Calculated properties

According to ωB97M-V//ωB97X-D3(BJ), the product adduct in the gas-phase ligand-exchange reaction of WH(CH₃)₅ with AlH₃ to give WH₂(CH₃)₄ and AlH₂(CH₃) (singlet state) (remark: not checked against measurements) has a relative enthalpy ΔH at 298 K (isolated reactants taken as zero) of -208.2 kJ/mol.
At the PBE0-D3(BJ)//ωB97X-D3(BJ) level, the reactant complex of the gas-phase protolysis RhCl(CO)2 + CH3C(O)OH → Rh(CH3C(O)O)(CO)2 + HCl (singlet) (remark: not checked against measurements) shows a relative enthalpy ΔH at 298 K (isolated reactants taken as zero) of -138.5 kJ/mol.
At the PW6B95-D3(BJ)//ωB97X-D3(BJ) level, the reactant complex of the gas-phase insertion MoCl4 + SiHCl → Mo(SiHCl2)Cl3 (triplet) (remark: not checked against measurements) shows a relative enthalpy ΔH at 298 K (isolated reactants taken as zero) of -90.5 kJ/mol.
According to ωB97M-V//ωB97X-D3(BJ), the product complex of the gas-phase protolysis Rh(EtCp)(chd) + CH3OH → Rh(CH3O)(chd) + EtCpH (singlet; EtCpH: 1-ethylcyclopentadiene, chd: 1,3-cyclohexadiene) (remark: not checked against measurements) has a relative enthalpy ΔH at 298 K (isolated reactants taken as zero) of 94.5 kJ/mol.